Computed values

Y₂Co₂O₅ in P4₂/m, no. 84 by r2SCAN → maximum site-projected spin moment 0.976 μ_B
WNi₇ in Fm-3m, no. 225, uniaxial [111] strain of +0.8% by HSE06 (remark: doubtful) → maximum site-projected spin moment 1.039 μ_B